First-principles data

[Stillinger-Weber (force field)] orthorhombic ordered Cd0.75Zn0.25Te0.75S0.25 in Pmm2, #25, uniaxially strained by +2% along [001], zero transverse strain: lowest zone-center optical phonon frequency (negative if imaginary) = 56.58 1/cm
[r²SCAN] monoclinic ordered K1.5Rb0.5AuP in Pm, #6 (remark: doubtful): static dielectric constant κ = 12.1
[r²SCAN] hexagonal strontium zinc silicide (SrZnSi) in P63/mmc, #194, constrained to the BaZnSi lattice: bulk resistivity × MFP, c direction = 108.2 10⁻¹⁶ Ω m²
[r2SCAN+D3(BJ)-ATM] cubic Rh-Pt compound RhPt3 in Pm-3m, #221: E_form = -0.01 eV per atom
[r2SCANh] tetragonal Cd2SiS4 in I-42m, #121, ε_[100] = +2%, uniaxial: calculated VBM–CBM gap = 3.17 eV
[PBEsol+D3(BJ)+SOC] Mg2SeTe in R-3m: calculated minimum direct band gap = 0.975 eV
[HSE] hexagonal ordered Si0.5Ge0.5 in P-6m2, #187: calculated VBM–CBM gap = 0.94 eV [experiment: Si0.5Ge0.5 (alloy, amorphous): optical gap 1.45 eV (film, hydrogenated a-Si,Ge:H, about 50 at.% Ge, glow discharge, Tauc plot)]
[GGA-PBEsol] rhombohedral platinum cobalt oxide (PtCoO2) in R-3m, #166, shear strain of +1.5% between the [0001] and [11-20] directions: e-ph coupling constant = 0.075, electron MFP at 300 K = 55.30 nm
[DD-RSH-CAM] tetragonal lead titanium oxide in P4mm, #99, ε_[110] = +0.75%, uniaxial: calculated minimum direct band gap = 4.334 eV
[HSE] orthorhombic Mo-Ru-Cu-Rh compound Mo2Ru3Cu2Rh in Amm2, #38: E_form = 0.07 eV per atom
[LC-ωPBE] tetragonal GaCu2BS4 in I-4, #82: calculated VBM–CBM gap = 7.80 eV
[DFT-LDA] rhombohedral RbBrCl2 in R-3m, #166: hole eff. mass (directional harmonic avg.) = 1.442 m0, GH = 9.13 GPa, isotropic Young's modulus in the Voigt–Reuss–Hill (VRH) scheme = 23.82 GPa, second-order elastic constant C11 = 34.47 GPa, second-order elastic constant C12 = 15.68 GPa
[DFT-LDA] monoclinic GaTlCdSe2Te2 in C2, #5 (remark: doubtful: it includes the strain energy of another functional's geometry): E_form = -0.29 eV per atom
[r2SCAN+D3(BJ)] tetragonal Zr3SiO8 in I-42m, #121: average ε∞ = 4.617, direction-averaged n(0) = 2.149, optical anisotropy Δn (ne − no) = -0.069
[HSE] rhombohedral zinc lead arsenide (ZnPbAs2) in R3m, #160 (remark: doubtful: it includes the strain energy of another functional's geometry): E_form = -0.08 eV per atom
[MACE-MPA-0 (machine-learned potential)] monoclinic GaHgAsTe in Cm, #8: atomic volume = 29.9 Å³ per atom
[CAM-B3LYP] rhombohedral ordered Hg0.2Zn0.8S0.2Se0.8 in R3m, #160: second-order elastic constant C33 = 125.0 GPa, second-order elastic constant C44 = 26.14 GPa, isotropic Poisson ratio (VRH) = 0.300, polycrystalline longitudinal sound velocity = 4.254 km/s, polycrystalline shear wave velocity = 2.274 km/s, ΘD (elastic) = 263.2 K
[r²SCAN] tetragonal Mg-Cu-Zn compound Mg4CuZn in I422, #97: atomic volume = 18.5 Å³ per atom
[DFT-LDA] trigonal ordered Sn0.5Ge1.5C in P3m1, #156, under biaxial strain of -0.8% in the (0001) plane: calculated VBM–CBM gap = 0.00 eV
[r²SCAN] ZnBeSe2 in I-42d, +3% shear strain between [110] and [001]: lowest zone-center optical phonon frequency (negative if imaginary) = 90.42 1/cm, average ε∞ = 6.004, direction-averaged n(0) = 2.450
[r²SCAN] tetragonal ordered Pt4NiZn0.5Hg0.5 in I4/mmm, #139: total magnetic moment per atom = 0.29 μB/atom
[HSE] rhombohedral Al2In5As4P3 in R3m, #160, shear strain of +2.25% between the [1-100] and [0001] directions: calculated VBM–CBM gap = 1.06 eV
[HSE] tetragonal Sr2SeF2 in I4/mmm, #139 (remark: doubtful): electron effective mass = 0.55 m0
[BLYP+D3(BJ)] monoclinic CdCu2GeTe2Se2 in C2, #5: E_form = -0.08 eV per atom